## Cu2 La1 Sn1 [Pmmn]
r2SCAN results
unscreened Drude plasma frequency ħω_p: 4.06 eV
lowest principal unscreened plasma frequency: 2.81 eV
energy of the lowest plasmon mode: 12.62 eV
plasmonic quality factor −ε1/ε2 at 633 nm: 0.12
αs (opaque sample): 44 %
daylight transmission at 10 nm thickness: 34 %

## Pt1 Zn2 Zr1 [Cmcm]
r2SCAN results
unscreened Drude plasma frequency ħω_p: 4.06 eV
lowest principal unscreened plasma frequency: 3.72 eV
energy of the lowest plasmon mode: 14.86 eV
plasmonic quality factor −ε1/ε2 at 633 nm: 0.08
αs (opaque sample): 39 %
daylight transmission at 10 nm thickness: 23 %

## Mn1 Pd1 Sc2 [P4/mmm]
r2SCAN results
unscreened Drude plasma frequency ħω_p: 5.23 eV
lowest principal unscreened plasma frequency: 5.01 eV
energy of the lowest plasmon mode: 12.64 eV
plasmonic quality factor −ε1/ε2 at 633 nm: 0.61
αs (opaque sample): 42 %
daylight transmission at 10 nm thickness: 46 %

## FeCoAl2 [I4/mmm]
r2SCAN results
unscreened Drude plasma frequency ħω_p: 3.51 eV
lowest principal unscreened plasma frequency: 3.41 eV
energy of the lowest plasmon mode: 19.47 eV
αs (opaque sample): 49 %
daylight transmission at 10 nm thickness: 28 %
width of the energy range where the principal components of Re ε differ in sign: 0.00 eV